r²SCAN ΔSCF on r²SCAN+rVV10 geometries predicts that an Ir atom (bonded to 5 C, and to O and 3 Ir of the surface) of intact adsorbed (1,3-cyclohexadiene)(methylcyclopentadienyl)iridium on 0.25 ML O(fcc)/Ir(111)-(2×2) (surface coverage 0.98 nm⁻²) (remark: its lab check passed, but had no case like this; partly dissociated, with a bond stretched by over 18%; a bond of the surface opens; less sure for a transition metal in a compound) has a binding energy of the Ir 4f7/2 photoemission line (zero at the Fermi level, calibrated using one measured line) of 61.16 eV, an Ir 4f7/2 core-level shift with respect to the substrate line of 0.35 eV, an Ir 4f7/2 core-level shift excluding final-state screening, relative to the same line of the substrate of -0.22 eV and a ΔBE_final(Ir 4f7/2) vs. substrate peak of 0.57 eV.